monoclinic CeSeSI2 (space group C2/m); r²SCAN+rVV10; E_form: -1.25 eV atom⁻¹
Li3Co4O8 (space group R-3m); r²SCAN+U; average volume per atom: 8.6 A^3/atom
orthorhombic CrHfGe (space group Pnma); PBE; calculated density: 10.31 g/cc; energy above the lowest-energy combination of other phases: 15 meV atom⁻¹; cohesive energy per atom: 5.19 eV atom⁻¹; density of states at the Fermi level: 0.65 per eV per atom
monoclinic InSc2KTe4 (space group P2/m); HSE06; calculated direct band gap: 0.87 eV
monoclinic BeB2C2 (space group Pm); r²SCAN; net spin moment: 0.00 μB/atom
monoclinic MnNa2P2O7 (space group C2/c); r²SCAN+U; calculated density: 2.88 g/cc; energy above the lowest-energy combination of other phases: 36 meV atom⁻¹
tetragonal InCu2TlSe4 (space group I-4); r²SCAN+rVV10; E_form: -0.41 eV atom⁻¹
FrCs4AgBi2 (space group R-3m), temperature: 300, doping: 20; a constant relaxation time in r²SCAN with spin-orbit coupling; Seebeck coefficient at 300 K and an electron concentration of 10²⁰ cm⁻³ in the constant relaxation time approximation: -26 μV/K; Seebeck coefficient at 300 K and a hole concentration of 10²⁰ cm⁻³ in the constant relaxation time approximation: 232 μV/K